tetragonal BaTiO3(001) film (space group P4mm) between two short-circuited SrO-terminated SrRuO3(001) electrodes, 9 cation planes thick, ending in TiO2, cubic perovskite SrRuO3 strained to fit the film, abrupt single-domain model, polarity named as it started, at the interface that the polarization points away from; r2SCAN+rVV10 (remark: not checked against measurements; the film lost most of its polarization as it relaxed); Ti(film)–O(electrode) contacts per unit interface area: 6.4 per nm²; shortest contact distance between film Ti and electrode O atoms: 1.91 Å; mean contact distance d(Ti_film–O_electrode): 1.91 Å; O(film)–Sr(electrode) contacts per unit interface area: 25.4 per nm²; shortest contact distance between film O and electrode Sr atoms: 2.73 Å; mean contact distance d(O_film–Sr_electrode): 2.73 Å
a shorted capacitor of tetragonal (P4mm) PbTiO3 (001) between SrO-ended SrRuO3(001) electrodes, 13 cation planes thick, ending in TiO2, cubic perovskite SrRuO3 strained to fit the film, abrupt single-domain model, polarity named as it started, at the interface that the polarization points toward; r2SCAN+rVV10 (remark: not checked against measurements; the film lost most of its polarization as it relaxed); Ti(film)–O(electrode) contacts per unit interface area: 6.6 per nm²; shortest contact distance between film Ti and electrode O atoms: 1.88 Å; mean contact distance d(Ti_film–O_electrode): 1.88 Å; O(film)–Sr(electrode) contacts per unit interface area: 26.6 per nm²; shortest contact distance between film O and electrode Sr atoms: 2.79 Å; mean contact distance d(O_film–Sr_electrode): 2.79 Å
a shorted capacitor of tetragonal (P4mm) BaTiO3 (001) between SrO-ended SrVO3(001) electrodes, 17 cation planes thick, ending in TiO2, cubic perovskite SrVO3 strained to fit the film, abrupt single-domain model, at the interface that the polarization points toward; r2SCAN+rVV10 (remark: not checked against measurements); Ti(film)–O(electrode) contacts per unit interface area: 6.4 per nm²; shortest contact distance between film Ti and electrode O atoms: 1.86 Å; mean contact distance d(Ti_film–O_electrode): 1.86 Å; O(film)–Sr(electrode) contacts per unit interface area: 25.4 per nm²; shortest contact distance between film O and electrode Sr atoms: 2.78 Å; mean contact distance d(O_film–Sr_electrode): 2.78 Å
a shorted capacitor of tetragonal (P4mm) BaTiO3 (001) between LaO-ended LaNiO3(001) electrodes, 17 cation planes thick, ending in TiO2, cubic perovskite LaNiO3 strained to fit the film, abrupt single-domain model, at the interface that the polarization points away from; r2SCAN+rVV10 (remark: not checked against measurements); Ti(film)–O(electrode) contacts per unit interface area: 6.4 per nm²; shortest contact distance between film Ti and electrode O atoms: 1.91 Å; mean contact distance d(Ti_film–O_electrode): 1.91 Å; O(film)–La(electrode) contacts per unit interface area: 25.4 per nm²; shortest contact distance between film O and electrode La atoms: 2.78 Å; mean contact distance d(O_film–La_electrode): 2.78 Å